Calculated properties

BiSc$_{4}$Te$_{2}$Se (P2/m, no. 10) by DFT (r2SCAN) → absorption cross section per particle volume (C$_{abs}$/V) for a small sphere immersed in water, 400 to 700 nm 16 μm²/μm³, absorption cross section per particle volume (C$_{abs}$/V) for a small sphere immersed in water, 700 to 1350 nm 11 μm²/μm³
BaPt$_{2}$Sb$_{2}$ (P2$_{1}$/m, no. 11) by DFT (r2SCAN) → absorption cross section per particle volume (C$_{abs}$/V) for a small sphere immersed in water, 400 to 700 nm 22 μm²/μm³, absorption cross section per particle volume (C$_{abs}$/V) for a small sphere immersed in water, 700 to 1350 nm 7.4 μm²/μm³
MgTa$_{4}$Rh$_{5}$ (P4/mmm, no. 123) by DFT (r2SCAN) → absorption cross section per particle volume (C$_{abs}$/V) for a small sphere immersed in water, 400 to 700 nm 13 μm²/μm³, absorption cross section per particle volume (C$_{abs}$/V) for a small sphere immersed in water, 700 to 1350 nm 5.7 μm²/μm³
Sc$_{4}$CN (P2/m, no. 10) by DFT (r2SCAN) → absorption cross section per particle volume (C$_{abs}$/V) for a small sphere immersed in water, 400 to 700 nm 17 μm²/μm³, absorption cross section per particle volume (C$_{abs}$/V) for a small sphere immersed in water, 700 to 1350 nm 9.8 μm²/μm³